First-principles data

[DFT-r2SCAN] titanium disilicide (TiSi₂) (Cmcm), vacancy-mediated yttrium diffusion, on Ti's site, paired with a vacancy of Ti, axes a < c < b: magnetic moment of Y (at the transition state) = 0 μB, relaxation volume (at the transition state) = 27.0 Å³, shortest Y-Si distance (at the transition state) = 2.63 Å, shortest Y-Ti distance (at the transition state) = 3.32 Å